DFT results

optB88-vdW gives a substitutional Ga impurity at the Sb site (GaSb) (4-fold site) in Sr2Ag4BiSb3 (No. 21) (1-in-9 replacement) (remark: doubtful: it includes the strain energy of another functional's geometry) a substitution energy of 0.10 eV. LDA predicts that a substitutional Cd impurity at the Ag site (CdAg) in SrAgCuSi2 (No. 119) (1-in-5 replacement) (remark: doubtful: it includes the strain energy of another functional's geometry) has a substitution energy of 0.23 eV. HSE06 gives Pd substituting for Ni in ZrNi2Si2 (I4/mmm) (1 in 10) a substitution energy of 0.05 eV. r²SCAN+rVV10+SOC gives a substitutional Ag impurity at the Ta site (AgTa) (11-fold site) in Ta5Si3 (No. 69) (1-in-20 replacement) (remark: doubtful: it includes the strain energy of another functional's geometry) a substitution energy of 2.87 eV. PET-MAD-S 1.6 (machine-learned potential) predicts that Na substituting for Pt in PtS (P42/mmc) (1 in 16) has a substitution energy of -0.11 eV. PBEsol predicts that a substitutional Ga impurity at the B site (GaB) (9-fold site) in Fe3B4 (No. 71) (1-in-20 replacement) has a substitution energy of 2.48 eV. r2SCAN predicts that a substitutional I impurity at the Se site (ISe) (site 2 of 4) in TaMo4S6Se4 (No. 8) (1-in-8 replacement) (remark: doubtful: it includes the strain energy of another functional's geometry) has a substitution energy of 0.75 eV. HSE06 gives a substitutional Al impurity at the In site (AlIn) (site 1 of 8) in In4P3Sb (No. 1) (1-in-16 replacement) (remark: doubtful: it includes the strain energy of another functional's geometry) a substitution energy of -0.41 eV. PBEsol gives a substitutional Si impurity at the Bi site (SiBi) in Ba2In2Bi2P (No. 12) (1-in-8 replacement) (remark: doubtful) a substitution energy of 1.02 eV. HSE06 predicts that P substituting for Ge in Sn4GeSi3 (Amm2) (1 in 4) (remark: doubtful: it includes the strain energy of another functional's geometry) has a substitution energy of 0.42 eV. r²SCAN+rVV10 gives a substitutional Pd impurity at the Ni site (PdNi) in Hf3Fe2Ni (No. 123) (1-in-4 replacement) a substitution energy of -0.30 eV. PBEsol gives a substitutional Pd impurity at the Ni site (PdNi) in ErNi4Cd (No. 216) (1-in-16 replacement) a substitution energy of -0.37 eV. MACE-MPA-0 (machine-learned potential) gives a substitutional Zr impurity at the Hf site (ZrHf) in HfAg3S4 (No. 215) (1-in-4 replacement) a substitution energy of 0.05 eV. LDA gives Cl substituting for I (2-fold site) in PtPbBi6I12 (R-3) (1 in 24) (remark: doubtful: it includes the strain energy of another functional's geometry) a substitution energy of -0.28 eV. r2SCAN predicts that a substitutional Zn impurity at the Pt site (ZnPt) in NbPtSi (No. 62) (1-in-8 replacement) has a substitution energy of 1.43 eV. HSE06 gives a substitutional Ge impurity at the C site (GeC) (site 1 of 5) in SiC (No. 156) (1-in-35 replacement) a substitution energy of 4.59 eV. HSE06 gives Sr substituting for Zr in Co2ZrSi2 (I4/mmm) (1 in 5) a substitution energy of 2.56 eV. HSE06 gives Tl substituting for In (11-fold site) in SrAg6In4 (P3) (1 in 12) a substitution energy of 0.35 eV. PBEsol gives a substitutional W impurity at the Pd site (WPd) in PdAl2 (No. 225) (1-in-16 replacement) (remark: doubtful) a substitution energy of 4.00 eV. r²SCAN+D3(BJ) gives S substituting for O (site 2 of 2) in La3BiO6 (R-3) (1 in 24) (remark: doubtful: it includes the strain energy of another functional's geometry) a substitution energy of 1.67 eV. LDA gives a substitutional Sb impurity at the Ti site (SbTi) in ScAgTiS4 (No. 74) (1-in-4 replacement) (remark: doubtful: it includes the strain energy of another functional's geometry) a substitution energy of 3.44 eV. r²SCAN+D3(BJ) predicts that a substitutional Sb impurity at the S site (Sb_S) (site 4 of 4) in VSn3S4Te4 (No. 156) (1-in-12 replacement) (remark: doubtful: it includes the strain energy of another functional's geometry) has a substitution energy of 2.31 eV. LDA gives a substitutional Sb impurity at the Te site (SbTe) (site 1 of 2) in Ge6S3SeTe2 (No. 1) (1-in-4 replacement) a substitution energy of 0.55 eV. PET-OMat-S (machine-learned potential) predicts that As substituting for S (site 1 of 3) in Cd5Zn3S3Se5 (P3m1) (1 in 9) has a substitution energy of 1.51 eV. HSE06 gives a substitutional Si impurity at the Ge site (SiGe) in CdSnGeO4 (No. 26) (1-in-4 replacement) (remark: doubtful: it includes the strain energy of another functional's geometry) a substitution energy of -1.10 eV. PET-OMat-S (machine-learned potential) gives a substitutional Zn impurity at the Au site (ZnAu) in CsRb2Au3As2 (No. 166) (1-in-12 replacement) a substitution energy of 0.53 eV. PBEsol gives a substitutional In impurity at the Mn site (InMn) (6-fold site) in Mn2HfSnO6 (No. 146) (1-in-8 replacement) a substitution energy of 1.21 eV. HSE06 predicts that a substitutional In impurity at the Sn site (InSn) in Na2SnBr4 (No. 65) (1-in-4 replacement) has a substitution energy of 0.30 eV. r2SCAN gives a substitutional As impurity at the Ge site (AsGe) in Hf3GeCN (No. 164) (1-in-6 replacement) a substitution energy of -0.27 eV. PBEsol predicts that a substitutional Cs impurity at the K site (CsK) in KAuBr6 (No. 2) (1-in-4 replacement) has a substitution energy of -0.23 eV. OFR2 predicts that a substitutional Ta impurity at the Rh site (TaRh) in NbRh (No. 123) (1-in-16 replacement) (remark: doubtful: it includes the strain energy of another functional's geometry) has a substitution energy of 1.33 eV. optPBE-vdW predicts that a substitutional Cr impurity at the Mn site (Cr_Mn) in V3Mn2Fe (No. 123) (1-in-8 replacement) (remark: doubtful: it includes the strain energy of another functional's geometry) has a substitution energy of -0.24 eV.